DFT results

YInSn2 (P4/mmm) | DFT (PBEsol) | shear modulus: 24 GPa | Young's modulus: 64 GPa
ordered Ga0.25Al0.75As (P6_3mc), (20-23)-oriented surface | r2SCAN meta-GGA | surface energy: 0.92 J/m²
PbTe2 (I4/mcm) | r2SCAN+rVV10 | volume: 33.0 Å³ per atom
Y4BiTe3 (Pm-3m) | DFT (PBEsol) | magnetic moment: 0.00 μB per atom
MgGa6Al5Nb3O24 (Cm) | r2SCAN meta-GGA | volume: 11.0 Å³ per atom
MnFeAl4N6 (R3m) | DFT (PBEsol) | density: 4.14 g/cm³ | energy above competing phases: 84 meV/atom | states at Fermi level: 0.23 per eV per atom
Ti4C3N (R-3m) | r2SCAN meta-GGA | shear modulus: 211 GPa | Young's modulus: 502 GPa
Ca2Mg2(CN2)N2 (Pnma) | HSE06 hybrid DFT | computed least direct gap: 2.22 eV | density: 2.60 g/cm³ | energy above competing phases: 134 meV/atom
Hf2Zr5NbN8 (Immm) | r2SCAN meta-GGA | formation energy: -1.84 eV per atom
orthorhombic GeS (Pnma), carriers: electrons, per-atom: 0.05 | r2SCAN meta-GGA | superconducting temperature with 0.05 electrons per atom in r2SCAN: 5.6 K | superconducting temperature by anisotropic theory with 0.05 electrons per atom in r2SCAN: 5.7 K | electron-phonon coupling λ with 0.05 electrons per atom in r2SCAN: 0.74 | logarithmic mean energy of the phonons that couple with 0.05 electrons per atom in r2SCAN: 12.8 meV
Al2BiAs (I-42d) | r2SCAN+rVV10 | lattice thermal conductivity in its best direction at 300 K by the Boltzmann equation in r2SCAN: 20.30 W/(m K)
Bi3SbS6 (Pc) | r2SCAN+rVV10 | density: 5.83 g/cm³ | cohesive energy: 3.22 eV/atom
MgAl4Ti5N10 (P3m1) | r2SCAN meta-GGA | magnetic moment: 0.00 μB per atom
Ni2BeSi2 (P-3m1), (11-20) surface, no spin | r2SCAN meta-GGA | surface energy: 1.70 J/m²
Ca4MgIr (F-43m) | r2SCAN, from the optical spectrum | plasma energy of the free electrons: 2.09 eV
ZnSi2S (R3m) | r2SCAN+rVV10 | bulk modulus: 84 GPa